Computed values

rev-vdW-DF2 predicts that Ag_6 cluster on 1L-WS₂ (lowest-energy structure found, unreacted with the surface) (remark: the same calculation in r2SCAN+rVV10 missed its lab check; the program warned about an electronic state) has an energy required to detach a single atom from the cluster onto the bare surface as an isolated adatom of 1.91 eV.
rev-vdW-DF2 predicts that Cu_6/Si(100)-p(2×2), clean, asymmetric dimers (lowest-energy structure found, unreacted with the surface) (remark: the same calculation in r2SCAN+rVV10 missed its lab check; an atom lies within the surface; rests on an intact structure that is metastable against reacting with the surface) has an energy required to detach a single atom from the cluster onto the bare surface as an isolated adatom of 0.79 eV.